First-principles data

Task: estimate the r2SCAN result for LaCuAs2 (I4/mmm).
Answer: volume 21 Å³ per atom

Q: What does r2SCAN give for Li4MgSeO6 (C2)?
A: The computed least direct gap is 3.71 eV.

Task: estimate the r2SCAN result for Y6Ir2In (Immm).
Answer: states at Fermi level with spin-orbit coupling 0.72 per eV per atom

Q: What does r2SCAN give for Mg14HfNb (Amm2)?
A: The mean Bader charge (Hf) is -3.57 e and the mean Bader charge (Nb) is -4.57 e.